formula; case; method; remark; E_HOMO (slab, vs. vacuum, before reaction) [eV]; vacuum-aligned lowest empty level of the slab before the surface reaction [eV]; change in outward dipole moment per cell from the initial surface to the transition state [e Å]; net Hirshfeld charge on the reacting Si centre at the saddle point [e]
a-SiO₂ slab with a surface OH concentration of 4.1 per nm²; "reaction (O)2Si(SiCl3)Cl* + H2O → (O)2Si(SiCl3)(OH)* + HCl (co-reactant's ligand exchange; following O-H* + Si2Cl6 → O-Si(SiCl3)Cl2* + HCl and then O-H* + O-Si(SiCl3)Cl2* → (O)2Si(SiCl3)Cl* + HCl; the grafted Si is bonded to two O of the surface; SiCl3 = trichlorosilyl), computational cell spanning 1.45 nm^2"; r2SCAN+rVV10; one patch of a glass that a learned potential made; -7.72; -2.05; -0.30; 0.43